Computed values

ordered Sc₀.₅Al₀.₅N, (001) slab, ~8 Å slab cut parallel to {100} of the cubic parent structure, with Y occupying the outermost Sc sites | HSE12 | electron affinity (EA) 1.5 eV